{"formula": "COOH adsorbed on Mo(321) with a precoverage of 3.0 (CH3)3CN nm⁻²", "case": "1.67 nm² cell", "xc": "RPBE//rev-vdW-DF2", "remark": "the same calculation in rev-vdW-DF2 missed its lab check on clean surfaces; the layer rearranges into a lower form than its reference; the search may have missed a lower arrangement of the layer; the clean surface's cell may differ in width", "adsorption energy difference from the bare surface (positive if weaker) [eV]": 0.80}
{"formula": "HCOO adsorbed on Ru(0001) precovered with 3.1 Me-amd per nm²", "case": "1.59 nm² cell, Me-amd: N,N'-dimethylacetamidinate", "xc": "optB88-vdW//rev-vdW-DF2", "remark": "the same calculation in rev-vdW-DF2 missed its lab check on clean surfaces; the clean surface's cell may differ in width", "adsorption energy difference from the bare surface (positive if weaker) [eV]": 0.36}